Relaxed structures from a DFT study of Al(N(CH3)2)2Cp adsorbed on Al-terminated Ni2Al3(10-11)

They can include metastable forms and reference structures, such as a clean host or a free molecule. Learned potentials proposed many of the starting structures, and made any amorphous part.

A slab (Al97C9H17N2Ni48), relaxed in rev-vdW-DF2 with the first 80 atoms held:
173
Lattice="14.4624 0 0 -5.5086 13.3723 0 0 0 27.5" pbc="T T F"
Al 3.022 0.398 6
Al 11.372 2.069 6
Al 5.26 3.741 6
Al -0.852 5.412 6
Al 7.498 7.084 6
Al 1.386 8.755 6
Al 9.737 10.427 6
Al 3.625 12.099 6
Al 5.679 1.039 6.108
Al 8.526 1.554 6.054
Al -0.432 2.711 6.108
Al 2.414 3.226 6.054
Al 7.918 4.382 6.108
Al 10.764 4.897 6.054
Al 1.806 6.054 6.108
Al 4.652 6.569 6.054
Al 10.156 7.725 6.108
Al -1.46 8.24 6.054
Al 4.044 9.397 6.108
Al 6.891 9.912 6.054
Al -2.068 11.068 6.108
Al 0.779 11.583 6.054
Al 6.283 12.74 6.108
Al -5.333 13.255 6.054
Ni 1.365 1.507 7.418
Ni 9.716 3.178 7.418
Ni 3.604 4.85 7.418
Ni -2.508 6.521 7.418
Ni 5.842 8.193 7.418
Ni -0.27 9.864 7.418
Ni 8.081 11.536 7.418
Ni 1.969 13.207 7.418
Ni 10.133 0.478 7.528
Ni 4.022 2.149 7.528
Ni 12.372 3.821 7.528
Ni 6.26 5.492 7.528
Ni 0.148 7.164 7.528
Ni 8.498 8.835 7.528
Ni 2.386 10.507 7.528
Ni -3.725 12.178 7.528
Al 5.819 0.945 8.839
Al -0.292 2.617 8.839
Al 8.058 4.288 8.839
Al 1.946 5.96 8.839
Al 10.296 7.631 8.839
Al 4.184 9.303 8.839
Al -1.928 10.974 8.839
Al 6.423 12.646 8.839
Al 2.973 0.43 8.892
Al 8.477 1.587 8.946
Al 11.324 2.102 8.892
Al 2.365 3.258 8.946
Al 5.212 3.773 8.892
Al 10.716 4.929 8.946
Al -0.9 5.445 8.892
Al 4.604 6.601 8.946
Al 7.45 7.116 8.892
Al -1.508 8.273 8.946
Al 1.338 8.788 8.892
Al 6.843 9.944 8.946
Al 9.689 10.459 8.892
Al 0.73 11.616 8.946
Al 3.577 12.131 8.892
Al -5.381 13.287 8.946
Ni 10.275 0.383 10.257
Ni 4.163 2.054 10.257
Ni 12.514 3.726 10.257
Ni 6.402 5.397 10.257
Ni 0.29 7.069 10.257
Ni 8.64 8.74 10.257
Ni 2.529 10.412 10.257
Ni -3.583 12.083 10.257
Ni 12.932 1.025 10.366
Ni 6.82 2.696 10.366
Ni 0.708 4.368 10.366
Ni 9.058 6.04 10.366
Ni 2.946 7.711 10.366
Ni -3.166 9.383 10.366
Ni 5.185 11.054 10.366
Ni -0.927 12.726 10.366
Al 2.489 3.175 11.65
Al 10.847 4.856 11.642
Al -1.39 8.18 11.642
Al 3.461 12.208 11.603
Al 5.796 0.961 11.673
Al 8.616 1.512 11.706
Al 11.285 2.157 11.741
Al -0.322 2.622 11.726
Al 8.026 4.312 11.733
Al 1.929 5.985 11.726
Al 4.738 6.533 11.659
Al 10.256 7.658 11.739
Al 1.272 8.802 11.741
Al 6.985 9.849 11.656
Al -1.961 10.995 11.733
Al 0.851 11.516 11.706
Al -5.268 13.189 11.659
Al 2.924 0.458 11.774
Al 5.168 3.808 11.774
Al -0.924 5.46 11.801
Al 7.407 7.136 11.759
Al 4.118 9.357 11.785
Al 9.654 10.491 11.759
Al 6.346 12.687 11.786
Ni 6.989 2.6 13.22
Ni 0.887 4.248 13.227
Ni 9.257 5.913 13.194
Ni -2.974 9.247 13.194
Ni 5.402 10.907 13.164
Ni -0.774 12.607 13.22
Ni 1.802 13.319 13.243
Ni 13.085 0.861 13.254
Ni 1.258 1.561 13.285
Ni 9.596 3.192 13.324
Ni 3.513 4.928 13.284
Ni -2.577 6.568 13.299
Ni 3.155 7.632 13.254
Ni 5.778 8.265 13.266
Ni -0.329 9.97 13.324
Ni 7.99 11.567 13.266
Al 3.625 12.098 14.097
Al 5.501 1.159 14.367
Al 11.278 1.889 14.374
Al 2.712 3.026 14.415
Al 11.073 4.638 14.402
Al 4.919 6.438 14.444
Al 7.545 7.103 14.439
Al -1.103 8.054 14.402
Al 1.516 8.912 14.375
Al 9.737 10.377 14.439
Al -5.111 13.058 14.445
Al 2.974 0.346 14.482
Al -0.581 2.754 14.464
Al 5.289 3.805 14.482
Al 7.874 4.452 14.498
Al -0.825 5.394 14.53
Al 1.709 6.175 14.464
Al 10.126 7.745 14.514
Al -2.149 11.083 14.499
Al 7.1 9.771 14.556
Al 8.633 1.404 14.694
Al 4.148 9.49 14.736
Al 0.957 11.544 14.695
Al 6.236 12.605 14.739
Al 2.984 12.528 16.509
N 8.522 1.121 16.744
C 4.637 9.931 16.743
N 1.175 11.763 16.744
C 6.016 11.972 16.741
H 5.37 0.075 16.861
H 6.475 1.733 16.864
C 6.082 9.61 16.862
C 6.852 10.749 16.858
H 10.64 1.022 16.997
H 6.471 8.6 17.006
H 2.043 9.83 17.004
H 7.935 10.763 17.006
C 4.586 11.451 17.156
C 9.77 1.516 17.449
C 7.422 1.859 17.404
H 9.919 2.608 17.376
H 7.648 2.941 17.405
H 4.024 9.284 17.389
H 0.305 9.921 17.386
H -0.842 11.914 17.398
C 0.084 12.517 17.401
H 6.389 12.777 17.394
C 1.267 10.46 17.455
H 4.567 11.464 18.272
H 0.335 12.761 18.449
H 9.719 1.241 18.518
H 7.287 1.534 18.451
H 1.505 10.613 18.523

A slab (Al97C9H17N2Ni48), relaxed in rev-vdW-DF2 with the first 80 atoms held:
173
Lattice="14.4624 0 0 -5.5086 13.3723 0 0 0 27.5" pbc="T T F"
Al 3.022 0.398 6
Al 11.372 2.069 6
Al 5.26 3.741 6
Al -0.852 5.412 6
Al 7.498 7.084 6
Al 1.386 8.755 6
Al 9.737 10.427 6
Al 3.625 12.099 6
Al 5.679 1.039 6.108
Al 8.526 1.554 6.054
Al -0.432 2.711 6.108
Al 2.414 3.226 6.054
Al 7.918 4.382 6.108
Al 10.764 4.897 6.054
Al 1.806 6.054 6.108
Al 4.652 6.569 6.054
Al 10.156 7.725 6.108
Al -1.46 8.24 6.054
Al 4.044 9.397 6.108
Al 6.891 9.912 6.054
Al -2.068 11.068 6.108
Al 0.779 11.583 6.054
Al 6.283 12.74 6.108
Al -5.333 13.255 6.054
Ni 1.365 1.507 7.418
Ni 9.716 3.178 7.418
Ni 3.604 4.85 7.418
Ni -2.508 6.521 7.418
Ni 5.842 8.193 7.418
Ni -0.27 9.864 7.418
Ni 8.081 11.536 7.418
Ni 1.969 13.207 7.418
Ni 10.133 0.478 7.528
Ni 4.022 2.149 7.528
Ni 12.372 3.821 7.528
Ni 6.26 5.492 7.528
Ni 0.148 7.164 7.528
Ni 8.498 8.835 7.528
Ni 2.386 10.507 7.528
Ni -3.725 12.178 7.528
Al 5.819 0.945 8.839
Al -0.292 2.617 8.839
Al 8.058 4.288 8.839
Al 1.946 5.96 8.839
Al 10.296 7.631 8.839
Al 4.184 9.303 8.839
Al -1.928 10.974 8.839
Al 6.423 12.646 8.839
Al 2.973 0.43 8.892
Al 8.477 1.587 8.946
Al 11.324 2.102 8.892
Al 2.365 3.258 8.946
Al 5.212 3.773 8.892
Al 10.716 4.929 8.946
Al -0.9 5.445 8.892
Al 4.604 6.601 8.946
Al 7.45 7.116 8.892
Al -1.508 8.273 8.946
Al 1.338 8.788 8.892
Al 6.843 9.944 8.946
Al 9.689 10.459 8.892
Al 0.73 11.616 8.946
Al 3.577 12.131 8.892
Al -5.381 13.287 8.946
Ni 10.275 0.383 10.257
Ni 4.163 2.054 10.257
Ni 12.514 3.726 10.257
Ni 6.402 5.397 10.257
Ni 0.29 7.069 10.257
Ni 8.64 8.74 10.257
Ni 2.529 10.412 10.257
Ni -3.583 12.083 10.257
Ni 12.932 1.025 10.366
Ni 6.82 2.696 10.366
Ni 0.708 4.368 10.366
Ni 9.058 6.04 10.366
Ni 2.946 7.711 10.366
Ni -3.166 9.383 10.366
Ni 5.185 11.054 10.366
Ni -0.927 12.726 10.366
Al 2.852 0.501 11.601
Al 10.847 4.846 11.644
Al 4.727 6.515 11.646
Al 6.961 9.86 11.641
Al 0.859 11.53 11.619
Al 8.6 1.494 11.662
Al -0.309 2.628 11.691
Al 2.508 3.182 11.706
Al 5.17 3.822 11.749
Al 8.031 4.299 11.717
Al 1.913 5.98 11.742
Al 10.28 7.656 11.716
Al -1.372 8.195 11.657
Al 4.16 9.322 11.715
Al 9.622 10.48 11.727
Al 6.385 12.673 11.74
Al -5.261 13.19 11.7
Al 5.742 0.976 11.781
Al 11.285 2.128 11.774
Al -0.936 5.469 11.779
Al 7.419 7.137 11.799
Al 1.306 8.811 11.779
Al -1.988 11.032 11.777
Al 3.542 12.153 11.781
Ni 13.095 0.908 13.23
Ni 1.227 1.587 13.245
Ni 6.955 2.563 13.23
Ni 0.889 4.253 13.221
Ni 9.245 5.928 13.206
Ni 3.123 7.601 13.188
Ni -2.965 9.295 13.237
Ni 5.373 10.933 13.206
Ni -0.678 12.549 13.211
Ni 9.637 3.24 13.265
Ni 3.505 4.851 13.304
Ni -2.6 6.585 13.275
Ni 5.758 8.259 13.289
Ni -0.344 9.903 13.285
Ni 8.022 11.636 13.303
Ni 1.896 13.27 13.278
Al 3.046 0.404 14.103
Al -0.552 2.801 14.42
Al 7.84 4.422 14.448
Al 11.068 4.7 14.419
Al 4.901 6.372 14.401
Al 7.23 9.723 14.4
Al 9.824 10.536 14.355
Al 1.155 11.338 14.358
Al 8.723 1.432 14.467
Al 11.344 2.02 14.483
Al 5.232 3.691 14.461
Al -0.803 5.455 14.486
Al 1.817 6.051 14.532
Al 7.495 7.044 14.526
Al 10.047 7.828 14.452
Al -1.23 8.077 14.452
Al 1.38 8.671 14.491
Al 3.941 9.471 14.459
Al 3.69 12.149 14.494
Al 6.253 12.753 14.521
Al 5.651 0.967 14.68
Al 2.545 3.035 14.711
Al -1.999 11.095 14.667
Al -5.141 13.198 14.687
Al -2.948 13.05 16.485
C 5.159 1.363 16.699
C 3.106 2.721 16.738
N -2.037 11.304 16.722
N -4.902 13.192 16.749
H -0.095 12.177 16.756
H 0.635 1.946 16.86
C 5.462 2.811 16.871
C 4.316 3.563 16.901
H 6.47 3.211 17.007
H 4.288 4.645 17.042
H -3.7 9.991 16.983
H 9.037 11.134 16.962
C 3.64 1.287 17.106
H 5.806 0.739 17.335
H -0.156 10.468 17.272
C -0.684 11.437 17.314
C 0.201 1.091 17.395
H 13.564 1.192 17.372
H 2.283 3.061 17.385
H -2.122 9.277 17.369
C -2.722 10.204 17.434
C 8.845 12.101 17.446
H 7.755 12.278 17.408
H 3.634 1.245 18.224
H 0.534 1.132 18.448
H -0.737 11.76 18.369
H -2.861 10.446 18.503
H 9.149 12.041 18.507

A slab (Al97C9H17N2Ni48), relaxed in rev-vdW-DF2 with the first 80 atoms held:
173
Lattice="14.4624 0 0 -5.5086 13.3723 0 0 0 27.5" pbc="T T F"
Al 3.022 0.398 6
Al 11.372 2.069 6
Al 5.26 3.741 6
Al -0.852 5.412 6
Al 7.498 7.084 6
Al 1.386 8.755 6
Al 9.737 10.427 6
Al 3.625 12.099 6
Al 5.679 1.039 6.107
Al 8.526 1.554 6.054
Al -0.432 2.711 6.107
Al 2.414 3.226 6.054
Al 7.918 4.382 6.107
Al 10.764 4.897 6.054
Al 1.806 6.054 6.107
Al 4.652 6.569 6.054
Al 10.156 7.725 6.107
Al -1.46 8.24 6.054
Al 4.044 9.397 6.107
Al 6.891 9.912 6.054
Al -2.068 11.068 6.107
Al 0.779 11.583 6.054
Al 6.283 12.74 6.107
Al -5.333 13.255 6.054
Ni 1.365 1.507 7.418
Ni 9.716 3.178 7.418
Ni 3.604 4.85 7.418
Ni -2.508 6.521 7.418
Ni 5.842 8.193 7.418
Ni -0.27 9.864 7.418
Ni 8.081 11.536 7.418
Ni 1.969 13.207 7.418
Ni 10.133 0.478 7.528
Ni 4.022 2.149 7.528
Ni 12.372 3.821 7.528
Ni 6.26 5.492 7.528
Ni 0.148 7.164 7.528
Ni 8.498 8.835 7.528
Ni 2.386 10.507 7.528
Ni -3.725 12.178 7.528
Al 5.819 0.945 8.839
Al -0.292 2.617 8.839
Al 8.058 4.288 8.839
Al 1.946 5.96 8.839
Al 10.296 7.631 8.839
Al 4.184 9.303 8.839
Al -1.928 10.974 8.839
Al 6.423 12.646 8.839
Al 2.973 0.43 8.892
Al 8.477 1.587 8.946
Al 11.324 2.102 8.892
Al 2.365 3.258 8.946
Al 5.212 3.773 8.892
Al 10.716 4.929 8.946
Al -0.9 5.445 8.892
Al 4.604 6.601 8.946
Al 7.45 7.116 8.892
Al -1.508 8.273 8.946
Al 1.338 8.788 8.892
Al 6.843 9.944 8.946
Al 9.689 10.459 8.892
Al 0.73 11.616 8.946
Al 3.577 12.131 8.892
Al -5.381 13.287 8.946
Ni 10.275 0.383 10.257
Ni 4.163 2.054 10.257
Ni 12.514 3.726 10.257
Ni 6.402 5.397 10.257
Ni 0.29 7.069 10.257
Ni 8.64 8.74 10.257
Ni 2.529 10.412 10.257
Ni -3.583 12.083 10.257
Ni 12.932 1.025 10.366
Ni 6.82 2.696 10.366
Ni 0.708 4.368 10.366
Ni 9.058 6.04 10.366
Ni 2.946 7.711 10.366
Ni -3.166 9.383 10.366
Ni 5.185 11.054 10.366
Ni -0.927 12.726 10.366
Al 2.487 3.168 11.64
Al 6.972 9.867 11.641
Al -5.241 13.193 11.641
Al 5.812 0.957 11.713
Al 8.628 1.503 11.716
Al 11.27 2.138 11.719
Al -0.329 2.642 11.722
Al 10.851 4.822 11.716
Al 1.916 5.979 11.707
Al 4.73 6.516 11.653
Al 10.283 7.633 11.711
Al -1.382 8.183 11.65
Al 4.156 9.323 11.706
Al -1.957 10.994 11.73
Al 0.861 11.533 11.65
Al 6.385 12.671 11.723
Al 2.946 0.456 11.779
Al 5.156 3.794 11.756
Al 8.011 4.32 11.766
Al -0.945 5.477 11.775
Al 7.408 7.161 11.753
Al 1.305 8.81 11.787
Al 9.655 10.474 11.779
Al 3.53 12.16 11.776
Ni 13.119 0.899 13.147
Ni 6.98 2.591 13.203
Ni 0.872 4.241 13.191
Ni 9.217 5.932 13.203
Ni 3.115 7.599 13.219
Ni -2.978 9.262 13.205
Ni 5.365 10.951 13.192
Ni -0.744 12.598 13.205
Ni 1.289 1.554 13.272
Ni 9.628 3.237 13.28
Ni 3.486 4.919 13.254
Ni -2.638 6.523 13.343
Ni 5.732 8.276 13.255
Ni -0.344 9.914 13.293
Ni 8.009 11.588 13.271
Ni 1.918 13.329 13.346
Al 11.38 2.061 14.346
Al 5.562 1.113 14.431
Al 2.683 3.045 14.419
Al 5.251 3.764 14.444
Al 1.666 6.105 14.448
Al 4.906 6.399 14.431
Al 7.473 7.085 14.438
Al 10.045 7.804 14.431
Al -1.176 8.002 14.411
Al 3.94 9.51 14.447
Al 7.159 9.733 14.422
Al 1.111 11.41 14.409
Al -5.107 13.103 14.448
Al 3.02 0.356 14.489
Al -0.483 2.701 14.496
Al -0.93 5.287 14.461
Al 1.4 8.745 14.508
Al 9.774 10.442 14.49
Al -2.104 11.092 14.502
Al 3.714 12.225 14.462
Al 6.278 12.788 14.499
Al 7.831 4.44 14.575
Al 8.666 1.574 14.762
Al 10.808 4.759 14.758
N 8.64 1.867 16.787
N 10.525 4.69 16.772
H 6.51 1.993 16.936
Al 8.698 3.886 16.897
H 9.542 6.59 16.895
H 7.178 0.337 17.089
H 10.686 1.324 17.08
H 11.837 3.038 17.115
H 11.331 6.651 17.063
C 7.344 1.4 17.345
C 10.421 6.075 17.315
H 9.528 0.044 17.472
C 9.701 1.134 17.524
C 11.616 4.028 17.532
H 12.545 4.622 17.466
H 6.715 6.279 18.029
H 7.33 1.491 18.445
H 10.305 6.053 18.409
H 6.873 3.662 18.516
H 9.714 1.436 18.586
H 11.334 3.931 18.595
C 7.725 4.346 18.655
C 7.392 5.775 18.718
C 8.608 4.114 19.808
C 8.079 6.342 19.763
H 8.069 7.396 20.038
H 8.993 3.144 20.121
C 8.838 5.318 20.432
H 9.487 5.478 21.293

A slab (Al97C9H17N2Ni48), relaxed in rev-vdW-DF2 with the first 80 atoms held:
173
Lattice="14.4624 0 0 -5.5086 13.3723 0 0 0 27.5" pbc="T T F"
Al 3.022 0.398 6
Al 11.372 2.069 6
Al 5.26 3.741 6
Al -0.852 5.412 6
Al 7.498 7.084 6
Al 1.386 8.755 6
Al 9.737 10.427 6
Al 3.625 12.099 6
Al 5.679 1.039 6.108
Al 8.526 1.554 6.054
Al -0.432 2.711 6.108
Al 2.414 3.226 6.054
Al 7.918 4.382 6.108
Al 10.764 4.897 6.054
Al 1.806 6.054 6.108
Al 4.652 6.569 6.054
Al 10.156 7.725 6.108
Al -1.46 8.24 6.054
Al 4.044 9.397 6.108
Al 6.891 9.912 6.054
Al -2.068 11.068 6.108
Al 0.779 11.583 6.054
Al 6.283 12.74 6.108
Al -5.333 13.255 6.054
Ni 1.365 1.507 7.418
Ni 9.716 3.178 7.418
Ni 3.604 4.85 7.418
Ni -2.508 6.521 7.418
Ni 5.842 8.193 7.418
Ni -0.27 9.864 7.418
Ni 8.081 11.536 7.418
Ni 1.969 13.207 7.418
Ni 10.133 0.478 7.528
Ni 4.022 2.149 7.528
Ni 12.372 3.821 7.528
Ni 6.26 5.492 7.528
Ni 0.148 7.164 7.528
Ni 8.498 8.835 7.528
Ni 2.386 10.507 7.528
Ni -3.725 12.178 7.528
Al 5.819 0.945 8.839
Al -0.292 2.617 8.839
Al 8.058 4.288 8.839
Al 1.946 5.96 8.839
Al 10.296 7.631 8.839
Al 4.184 9.303 8.839
Al -1.928 10.974 8.839
Al 6.423 12.646 8.839
Al 2.973 0.43 8.892
Al 8.477 1.587 8.946
Al 11.324 2.102 8.892
Al 2.365 3.258 8.946
Al 5.212 3.773 8.892
Al 10.716 4.929 8.946
Al -0.9 5.445 8.892
Al 4.604 6.601 8.946
Al 7.45 7.116 8.892
Al -1.508 8.273 8.946
Al 1.338 8.788 8.892
Al 6.843 9.944 8.946
Al 9.689 10.459 8.892
Al 0.73 11.616 8.946
Al 3.577 12.131 8.892
Al -5.381 13.287 8.946
Ni 10.275 0.383 10.257
Ni 4.163 2.054 10.257
Ni 12.514 3.726 10.257
Ni 6.402 5.397 10.257
Ni 0.29 7.069 10.257
Ni 8.64 8.74 10.257
Ni 2.529 10.412 10.257
Ni -3.583 12.083 10.257
Ni 12.932 1.025 10.366
Ni 6.82 2.696 10.366
Ni 0.708 4.368 10.366
Ni 9.058 6.04 10.366
Ni 2.946 7.711 10.366
Ni -3.166 9.383 10.366
Ni 5.185 11.054 10.366
Ni -0.927 12.726 10.366
Al 8.6 1.485 11.63
Al 10.853 4.836 11.642
Al -1.378 8.187 11.627
Al 6.978 9.86 11.639
Al 0.871 11.534 11.633
Al -5.238 13.208 11.647
Al -0.319 2.646 11.716
Al 2.509 3.179 11.736
Al 8.036 4.294 11.688
Al -0.954 5.485 11.727
Al 4.723 6.487 11.734
Al 7.397 7.151 11.74
Al 10.269 7.662 11.694
Al 1.302 8.82 11.726
Al 4.172 9.297 11.698
Al -1.965 10.996 11.716
Al 6.399 12.655 11.696
Al 2.946 0.455 11.817
Al 5.763 0.984 11.764
Al 11.277 2.126 11.756
Al 1.929 5.98 11.786
Al 9.652 10.487 11.775
Al 3.558 12.137 11.772
Al 5.171 3.799 11.857
Ni 13.065 0.914 13.13
Ni 9.228 5.946 13.118
Ni 1.286 1.551 13.231
Ni 6.99 2.559 13.188
Ni 9.639 3.242 13.24
Ni 0.837 4.288 13.212
Ni -2.635 6.586 13.23
Ni -2.966 9.251 13.205
Ni -0.346 9.899 13.198
Ni 5.385 10.942 13.19
Ni -0.75 12.608 13.175
Ni 1.939 13.233 13.22
Ni 3.114 7.581 13.283
Ni 5.775 8.265 13.266
Ni 7.997 11.604 13.273
Ni 3.494 4.962 13.606
Al 8.806 1.39 14.405
Al 7.859 4.431 14.409
Al -0.995 5.29 14.38
Al 7.539 7.052 14.412
Al 10.064 7.813 14.449
Al -1.111 7.978 14.375
Al 1.41 8.824 14.379
Al 3.985 9.476 14.403
Al 7.221 9.718 14.408
Al 1.003 11.425 14.419
Al 6.198 12.824 14.447
Al 11.416 2.136 14.454
Al -0.454 2.668 14.481
Al 10.887 4.797 14.463
Al 9.838 10.529 14.473
Al -2.016 11.042 14.489
Al 3.642 12.084 14.491
Al -5.169 13.17 14.45
Al 2.978 0.267 14.589
Al 5.839 0.894 14.617
Al 2.424 3.09 14.639
Al 5.317 3.708 14.609
Al 1.555 6.152 14.629
Al 4.956 6.548 14.657
C 3.54 1.107 16.363
C 5.06 1.405 16.395
C 2.842 2.476 16.548
C 5.163 2.942 16.528
Al 3.465 5.221 16.466
N 1.683 5.993 16.68
N 4.809 6.633 16.705
H 3.787 8.512 16.697
H 0.822 4.037 16.77
H 1.971 8.097 16.944
H 1.902 2.371 17.113
H 6.081 3.222 17.069
H 6.268 5.116 17.09
H 3.27 0.397 17.166
H 5.545 0.886 17.243
C 3.864 3.427 17.203
H -0.277 5.361 17.227
C 4.575 7.982 17.25
H 5.502 8.58 17.171
C 0.767 5 17.289
H 6.838 6.778 17.342
C 1.456 7.253 17.417
H 0.377 7.49 17.42
C 5.972 6.1 17.459
H 3.906 3.296 18.306
H 4.283 7.945 18.315
H 1.017 4.84 18.354
H 5.729 6.026 18.535
H 1.795 7.169 18.466
